Calculated properties

ferroelectric orthorhombic HfO2, substitutional nitrogen impurity at the oxygen site complexed with a substitutional carbon impurity at the oxygen site, charge 0, spin 1/2, on the O site with 4 Hf at a mean 2.18 Å and the O site with 4 Hf at a mean 2.18 Å, about C1 symmetry, nucleus: Hf with 6 O at 2.02 to 2.22 Å and 1 N at 2.41 Å, 3.62 Å from the atom with the most spin by r2SCAN on HSE06 geometries (remark: the electron may be partly the host's own) -> spin density integrated over the atom's Voronoi cell 0.025 electrons
rutile SnO2 [P42/mnm], N on O's site next to N on O's site, charge 0, spin 1, about C2h symmetry, nucleus: Sn with 5 O at 2.03 to 2.08 Å and 1 N at 2.10 Å, 2.1 Å from the atom with the most spin, mean of 2 alike by hybrid DFT (HSE06) -> spin density integrated over the atom's Voronoi cell -0.005 electrons, spin-up minus spin-down s occupation in the atom's PAW sphere -0.007 electrons, integrated p spin density inside the atomic PAW sphere -0.008 electrons, d-projected spin magnetization within the atom's PAW sphere 0.001 electrons, f-orbital spin population in the atom's PAW sphere 0.003 electrons
ordered Hf0.5Zr0.5O2 [Pc], substitutional tungsten impurity at the hafnium site complexed with a substitutional aluminum impurity at the zirconium site, polar orthorhombic phase, Hf and Zr in alternate (001) planes, charge +2, spin 1/2, about C1 symmetry, nucleus: Hf with 7 O at 2.00 to 2.31 Å, 2.28 Å from the atom with the most spin by hybrid DFT (HSE06) -> spin density integrated over the atom's Voronoi cell -0.007 electrons, d-projected spin magnetization within the atom's PAW sphere -0.006 electrons
3C-SiC, vacancy on the carbon sublattice complexed with a substitutional phosphorus impurity at the silicon site, 3C polytype, charge +2, spin 1/2, about C3v symmetry, nucleus: Si with 3 C at 1.84 to 1.86 Å, 3.27 Å from the atom with the most spin, mean of 3 alike by PBEsol on HSE06 geometries -> spin density integrated over the atom's Voronoi cell 0.075 electrons
α-Al2O3, nickel in an interstitial position, charge +2, spin 1, about S6 symmetry, nucleus: Ni with 6 O at 1.97 Å and 2 Al at 2.24 Å, part of the defect and with the most spin by r2SCAN on HSE06 geometries -> spin density integrated over the atom's Voronoi cell 1.560 electrons
zircon-type HfSiO4, vacancy on the oxygen sublattice complexed with a substitutional fluorine impurity at the oxygen site, charge -2, spin 1/2, about Cs symmetry, nucleus: Si with 4 O at 1.64 to 1.70 Å, 2.74 Å from the atom with the most spin by hybrid DFT (HSE06) -> spin density integrated over the atom's Voronoi cell -0.010 electrons, spin-up minus spin-down s occupation in the atom's PAW sphere -0.001 electrons, integrated p spin density inside the atomic PAW sphere -0.003 electrons, d-projected spin magnetization within the atom's PAW sphere -0.002 electrons
diamond (C), nitrogen at a substitutional site complexed with beryllium at a substitutional site, charge 0, spin 1/2, about Cs symmetry, nucleus: C with 3 C at 1.49 to 1.51 Å and 1 Be at 1.77 Å, with the most spin by r2SCAN on HSE06 geometries -> spin density integrated over the atom's Voronoi cell 0.310 electrons
Si, beryllium in an interstitial position, charge +1, spin 1/2, about D3d symmetry, nucleus: Si with 4 Si at 2.35 to 2.36 Å, 5.24 Å from the atom with the most spin, mean of 12 alike by DD-PBE0 on HSE06 geometries -> spin density integrated over the atom's Voronoi cell 0.008 electrons
hexagonal La2O3 [P-3m1], Hf on La's site next to Sr on La's site, charge +1, spin 1/2, about C1 symmetry, nucleus: La with 7 O at 2.34 to 2.80 Å, 2.8 Å from the atom with the most spin by DD-PBE0 on HSE06 geometries (remark: a lower, rearranged state exists) -> spin density integrated over the atom's Voronoi cell -0.007 electrons
tetragonal TiSrO3 [I4/mcm], substitutional silver impurity at the titanium site, charge -2, spin 1/2, about Ci symmetry, nucleus: Ti with 6 O at 1.84 to 2.01 Å, 3.89 Å from the atom with the most spin, mean of 2 alike by DD-PBE0 on HSE06 geometries (remark: some of the distortion may be the host's own) -> spin density integrated over the atom's Voronoi cell 0.021 electrons
beta-Si3N4, substitutional rhenium impurity at the silicon site, charge +1, spin 1, about Cs symmetry, nucleus: Si with 4 N at 1.71 to 1.76 Å, 2.93 Å from the atom with the most spin by PBEsol on HSE06 geometries -> spin density integrated over the atom's Voronoi cell 0.013 electrons
Ge, titanium in an interstitial position, at the measured lattice, charge +2, spin 1, about C3v symmetry, nucleus: Ge with 4 Ge at 2.44 to 2.45 Å, 6.19 Å from the atom with the most spin, mean of 6 alike by PBEsol on HSE06 geometries -> spin density integrated over the atom's Voronoi cell 0.004 electrons
wurtzite GaN [P63mc], Cd on Ga's site next to Mg on Ga's site, charge 0, spin 1, about Cs symmetry, nucleus: Cd with 4 N at 2.12 to 2.21 Å, part of the defect, 2.21 Å from the atom with the most spin by hybrid DFT (HSE06) -> spin density integrated over the atom's Voronoi cell 0.081 electrons, spin-up minus spin-down s occupation in the atom's PAW sphere -0.034 electrons, integrated p spin density inside the atomic PAW sphere 0.059 electrons, d-projected spin magnetization within the atom's PAW sphere 0.076 electrons, f-orbital spin population in the atom's PAW sphere 0.006 electrons
m-ZrO2, vacancy on the oxygen sublattice complexed with a substitutional scandium impurity at the zirconium site, charge 0, spin 1/2, on the O site with 3 Zr at a mean 2.09 Å, about C1 symmetry, nucleus: Zr with 7 O at 2.06 to 2.27 Å, 3.4 Å from the atom with the most spin by DD-PBE0 on HSE06 geometries -> spin density integrated over the atom's Voronoi cell 0.007 electrons
GaAs, substitutional oxygen impurity at the arsenic site complexed with a substitutional beryllium impurity at the gallium site, charge -1, spin 1/2, about Cs symmetry, nucleus: Ga with 4 As at 2.44 to 2.46 Å, 4.06 Å from the atom with the most spin by DD-PBE0 on HSE06 geometries (remark: this charge is never the stable one) -> spin density integrated over the atom's Voronoi cell 0.026 electrons
zinc-blende Si0.5Ge0.5 [F-43m], substitutional sulfur impurity at the silicon site, an ordered alloy, charge +1, spin 1/2, about Td symmetry, nucleus: Ge with 4 Si at 2.40 Å, 6.69 Å from the atom with the most spin, mean of 12 alike by r2SCAN on HSE06 geometries -> spin density integrated over the atom's Voronoi cell 0.001 electrons
zinc-blende GaP [F-43m], N on P's site next to Si on Ga's site, charge 0, spin 1/2, about Cs symmetry, nucleus: Ga with 4 P at 2.35 to 2.41 Å, 4.07 Å from the atom with the most spin, mean of 2 alike by PBEsol on HSE06 geometries (remark: probably depends on the cell's size) -> spin density integrated over the atom's Voronoi cell 0.025 electrons